First-principles data

MACE-MPA-0 (machine-learned potential) predicts that MgIn2SiO6 (space group R-3) (at the lattice parameters of MgY2SiO6) has a bulk modulus K of 147 GPa.
r²SCAN predicts that NiPd2Co (space group I4/mmm) (remark: doubtful: it relaxed to a cell whose proportions differ from the given one's by over 8%) has an average volume per atom of 13 Å³ per atom.
GGA-PBEsol gives Ca2PdIrIn (space group Pnma) an average volume per atom of 22 Å³ per atom.
r²SCAN predicts that Pd5ZnBi (space group P4/mmm) (+3% (001) biaxial strain) (remark: doubtful) has a density of states within about 0.2 eV of the Fermi energy of 0.541 states/eV per atom and a ΔE vs. the undeformed cell of 8.056 meV per atom.
GGA-PBEsol gives Li2CdSiTe4 (space group I-42m) a formation enthalpy of -0.5 eV/atom.
SevenNet-0 (machine-learned potential) gives NaMnAsO4 (space group I-4) (remark: without LO-TO splitting) a highest Γ-point phonon frequency of 773 cm-1.
GGA-PBEsol gives Nb2WReSe8 (space group Pmm2) a net spin moment of 0.0 μB/atom.
HSE predicts that GeSiCSn (space group I212121) (+1% uniaxial strain along [010]) has a calculated lowest direct band-gap energy E_dir of 1.440 eV, an orientationally averaged effective hole mass (harmonic average) of 0.533 m_e, a ΔE vs. the undeformed cell of 0.863 meV per atom and a uniaxial stress (+ tensile, − compressive) of 1.584 GPa.